Compound, Symmetry, Theory, Alloy formation enthalpy from the Pmmm parent compounds PbSn2HgTe4 and PbSn2CdTe4 [meV atom⁻¹]
Pb2Sn4CdHgTe8, No. 69, r2SCAN meta-GGA, -0.920